Computed values

When the gas-phase dissociative ionization e⁻ + ZrH(NHMe)3 → Zr(NHMe)3 + H⁺ + 2 e⁻ is calculated with ωB97M-V//ωB97X-D3(BJ) (remark: not checked against measurements), the thermodynamic threshold (T = 0 K) is 16.68 eV. When the gas-phase dissociative electron attachment e⁻ + RhCp(CO)2 → Rh(CO)2⁻ + Cp is calculated with B2GP-PLYP-D3(BJ)//ωB97X-D3(BJ) (remark: not checked against measurements), the thermodynamic threshold (T = 0 K) is 1.57 eV. When the gas-phase dissociative ionization e⁻ + SiF2(SMe) → SiF2 + SMe⁺ + 2 e⁻ is calculated with ωB97M-V//ωB97X-D3(BJ) (remark: not checked against measurements), the thermodynamic threshold (T = 0 K) is 10.65 eV. We ran ωB97M-V//ωB97X-D3(BJ) on the gas-phase dissociative ionization e⁻ + NEt3 → CH3CH2N(CH2CH2)CH2CH3⁺ (rearranged) + H + 2 e⁻ (parent molecule: triethylamine) and found that its thermodynamic threshold (T = 0 K) is 8.66 eV. When the capture of a free electron by vapor-phase InCl(NH2)2 with dissociation to InCl(NH2)⁻ + NH2 is calculated with ωB97M-V//ωB97X-D3(BJ) (remark: not checked against measurements), the thermodynamic threshold (T = 0 K) is 0.45 eV. We ran B2GP-PLYP-D3(BJ)//ωB97X-D3(BJ) on the gas-phase dissociative electron attachment e⁻ + B(CH2Ph)Cl2 → B(CH2Ph)Cl⁻ + Cl (remark: not checked against measurements) and found that its thermodynamic threshold (T = 0 K) is 4.44 eV. When the gas-phase ion-pair formation e⁻ + TiCpBr3 → TiBr3⁻ + Cp⁺ + e⁻ is calculated with ωB97M-V//ωB97X-D3(BJ) (remark: not checked against measurements), the thermodynamic threshold (T = 0 K) is 8.87 eV. We ran B2GP-PLYP-D3(BJ)//ωB97X-D3(BJ) on the gas-phase dissociative ionization e⁻ + FeCp(SiH3)(CO) → FeCp(SiH3)⁺ (rearranged) + CO + 2 e⁻ (remark: not checked against measurements; spin-contaminated) and found that its thermodynamic threshold (T = 0 K) is 8.44 eV. We ran B2GP-PLYP-D3(BJ)//ωB97X-D3(BJ) on the gas-phase dissociative ionization e⁻ + ZrCl2(NH2)2 → ZrCl(NH2)2⁺ + Cl + 2 e⁻ (remark: not checked against measurements) and found that its thermodynamic threshold (T = 0 K) is 11.54 eV. We ran B2GP-PLYP-D3(BJ)//ωB97X-D3(BJ) on electron-impact dissociative attachment of VO(OH)2 gas forming V(OH)2 and O⁻ (remark: not checked against measurements) and found that its thermodynamic threshold (T = 0 K) is 4.89 eV. We ran r2SCAN-D4//ωB97X-D3(BJ) on the dissociative attachment of a free electron to CuCl(N2) (gas phase, products Cu(N2)⁻ and Cl) (remark: not checked against measurements) and found that its thermodynamic threshold (T = 0 K) is 3.94 eV. When the gas-phase dissociative electron attachment e⁻ + BMe(AsH3) → B(AsH3) + CH3⁻ is calculated with r2SCAN-D4//ωB97X-D3(BJ) (remark: not checked against measurements; a ground state's spin is unsure), the thermodynamic threshold (T = 0 K) is 3.55 eV.